Computed values

| Formula | Space group | Functional | Remark | Result |
|---|---|---|---|---|
| rhombohedral Zr₃Co₈Cu | R3m | DFT-r2SCAN | - | elongation of the Wulff shape 1; flatness of the Wulff polyhedron 1.01; weighted surface energy of the Wulff shape 2.30 J/m^2; formation energy of a 5-nanometer particle 0.066 eV/atom; sphericity of the equilibrium crystal shape 0.98 |
| rhombohedral La₂NiOsO₆ | R3̄ | DFT-r2SCAN | - | elongation of the Wulff shape 1; flatness of the Wulff polyhedron 1.04; Wulff area fraction of the main facet family 33 %; weighted surface energy of the Wulff shape 1.243 J/m^2; formation energy of a 5-nanometer particle -2.328 eV/atom; sphericity of the equilibrium crystal shape 0.95 |
| Ca9Sn3O2 | P-3m1 | r2SCAN+rVV10 | - | elongation of the Wulff shape 1; flatness of the Wulff polyhedron 1; Wulff area fraction of the main facet family 36 %; weighted surface energy of the Wulff shape 0.95 J/m^2; formation energy of a 5-nanometer particle -1.284 eV/atom; sphericity of the equilibrium crystal shape 0.95 |
| tetragonal LaIrGeO | P4/nmm | DFT-r2SCAN | - | elongation of the Wulff shape 1; flatness of the Wulff polyhedron 1.25; Wulff area fraction of the main facet family 46 %; weighted surface energy of the Wulff shape 1.21 J/m^2; formation energy of a 5-nanometer particle -1.822 eV/atom; sphericity of the equilibrium crystal shape 0.93 |
| hexagonal Cu₃Sn | P6₃/mmc | r2SCAN+rVV10 | - | elongation of the Wulff shape 1.1; flatness of the Wulff polyhedron 1; Wulff area fraction of the main facet family 42 %; weighted surface energy of the Wulff shape 1.298 J/m^2; formation energy of a 5-nanometer particle 0.147 eV/atom; sphericity of the equilibrium crystal shape 0.95 |
| tetragonal Pt₈Te | I4/mmm | DFT-r2SCAN | with most of the surface rearranged | elongation of the Wulff shape 1; flatness of the Wulff polyhedron 1.04; Wulff area fraction of the main facet family 48.8 %; weighted surface energy of the Wulff shape 1.03 J/m^2; formation energy of a 5-nanometer particle 0.164 eV/atom; sphericity of the equilibrium crystal shape 0.94 |
| monoclinic Mn(BF₄)F | C2/c | r2SCAN+U | - | elongation of the Wulff shape 1.41; flatness of the Wulff polyhedron 1.23; Wulff area fraction of the main facet family 58 %; weighted surface energy of the Wulff shape 0.26 J/m^2; formation energy of a 5-nanometer particle -2.997 eV/atom; sphericity of the equilibrium crystal shape 0.845 |
| trigonal ordered Rb₀.₅Na₂.₅Bi | P3m1 | r2SCAN+rVV10 | - | elongation of the Wulff shape 1; flatness of the Wulff polyhedron 1.54; Wulff area fraction of the main facet family 54 %; weighted surface energy of the Wulff shape 0.25 J/m^2; formation energy of a 5-nanometer particle -0.394 eV/atom |
| orthorhombic Cs₂MnS₂ | Ibam | r2SCAN+rVV10 | - | elongation of the Wulff shape 1.78; flatness of the Wulff polyhedron 1.132; Wulff area fraction of the main facet family 39 %; weighted surface energy of the Wulff shape 0.32 J/m^2; formation energy of a 5-nanometer particle -1.279 eV/atom; sphericity of the equilibrium crystal shape 0.87 |
| tetragonal ordered Hg₀.₅Zn₀.₅Te | P4̄m2 | DFT-r2SCAN | - | elongation of the Wulff shape 1; flatness of the Wulff polyhedron 1.17; Wulff area fraction of the main facet family 53 %; weighted surface energy of the Wulff shape 0.22 J/m^2; formation energy of a 5-nanometer particle -0.315 eV/atom; sphericity of the equilibrium crystal shape 0.93 |
| Ca2Pd2In | C2/c | r2SCAN+rVV10 | - | elongation of the Wulff shape 1.07; flatness of the Wulff polyhedron 1.01; Wulff area fraction of the main facet family 17 %; weighted surface energy of the Wulff shape 1.087 J/m^2; formation energy of a 5-nanometer particle -0.558 eV/atom; sphericity of the equilibrium crystal shape 0.96 |
| LaAg2Si2 | I4/mmm | DFT-r2SCAN | - | elongation of the Wulff shape 1; flatness of the Wulff polyhedron 1.065; Wulff area fraction of the main facet family 37 %; weighted surface energy of the Wulff shape 1.18 J/m^2; formation energy of a 5-nanometer particle -0.307 eV/atom; sphericity of the equilibrium crystal shape 0.95 |
| CuAu-ordered Ga2SbAs | P-4m2 | r2SCAN+rVV10 | - | elongation of the Wulff shape 1; flatness of the Wulff polyhedron 1; Wulff area fraction of the main facet family 59 %; weighted surface energy of the Wulff shape 0.73 J/m^2; formation energy of a 5-nanometer particle -0.139 eV/atom; sphericity of the equilibrium crystal shape 0.93 |
| Ag3PdF6 | P21/c | DFT-r2SCAN | with most of the surface rearranged | elongation of the Wulff shape 1.029; flatness of the Wulff polyhedron 1.03; weighted surface energy of the Wulff shape 0.43 J/m^2; formation energy of a 5-nanometer particle -1.273 eV/atom; sphericity of the equilibrium crystal shape 0.95 |
| trigonal TlNb₆Se₈ | P3̄ | r2SCAN+rVV10 | - | elongation of the Wulff shape 1.28; flatness of the Wulff polyhedron 1; Wulff area fraction of the main facet family 42 %; weighted surface energy of the Wulff shape 1.02 J/m^2; formation energy of a 5-nanometer particle -0.829 eV/atom; sphericity of the equilibrium crystal shape 0.95 |
| tetragonal Cu₂BeGeSe₄ | I4̄2m | r2SCAN+rVV10 | - | elongation of the Wulff shape 1.04; flatness of the Wulff polyhedron 1; Wulff area fraction of the main facet family 26 %; weighted surface energy of the Wulff shape 0.61 J/m^2; formation energy of a 5-nanometer particle -0.327 eV/atom; sphericity of the equilibrium crystal shape 0.97 |
| orthorhombic ScCoGe | Pnma | DFT-r2SCAN | - | elongation of the Wulff shape 1.18; flatness of the Wulff polyhedron 1.07; Wulff area fraction of the main facet family 36 %; weighted surface energy of the Wulff shape 1.627 J/m^2; formation energy of a 5-nanometer particle -0.484 eV/atom; sphericity of the equilibrium crystal shape 0.93 |
| B20 MnSi | P2₁3 | DFT-r2SCAN | - | elongation of the Wulff shape 1; flatness of the Wulff polyhedron 1; Wulff area fraction of the main facet family 51 %; weighted surface energy of the Wulff shape 1.871 J/m^2; formation energy of a 5-nanometer particle -0.160 eV/atom; sphericity of the equilibrium crystal shape 0.96 |
| Cr23C6-type Co₂₀Al₃B₆ | - | DFT-r2SCAN | - | elongation of the Wulff shape 1; flatness of the Wulff polyhedron 1; Wulff area fraction of the main facet family 39 %; weighted surface energy of the Wulff shape 2.441 J/m^2; formation energy of a 5-nanometer particle -0.012 eV/atom; sphericity of the equilibrium crystal shape 0.96 |
| monoclinic Cu₂HgSiSe₃S | Cm | r2SCAN+rVV10 | - | elongation of the Wulff shape 1.02 |
| trigonal ZrCu₂P₂ | P3̄m1 | DFT-r2SCAN | - | elongation of the Wulff shape 1; flatness of the Wulff polyhedron 1.14; Wulff area fraction of the main facet family 81 %; weighted surface energy of the Wulff shape 0.745 J/m^2; formation energy of a 5-nanometer particle -0.673 eV/atom; sphericity of the equilibrium crystal shape 0.84 |
| tetragonal Y₁₀C₃Sb₄ | I4/mmm | DFT-r2SCAN | - | elongation of the Wulff shape 1; flatness of the Wulff polyhedron 1.45; Wulff area fraction of the main facet family 41 %; weighted surface energy of the Wulff shape 0.747 J/m^2; formation energy of a 5-nanometer particle -0.699 eV/atom; sphericity of the equilibrium crystal shape 0.84 |
| monoclinic K₂Y₄Cu₄Se₉ | C2/m | r2SCAN+rVV10 | - | elongation of the Wulff shape 1.03; flatness of the Wulff polyhedron 1.184; Wulff area fraction of the main facet family 47 %; weighted surface energy of the Wulff shape 0.57 J/m^2; formation energy of a 5-nanometer particle -1.392 eV/atom; sphericity of the equilibrium crystal shape 0.87 |
| orthorhombic La₂NiPt | Amm2 | DFT-r2SCAN | - | elongation of the Wulff shape 1.11; flatness of the Wulff polyhedron 1.1; Wulff area fraction of the main facet family 39 %; weighted surface energy of the Wulff shape 0.876 J/m^2; formation energy of a 5-nanometer particle -0.588 eV/atom; sphericity of the equilibrium crystal shape 0.92 |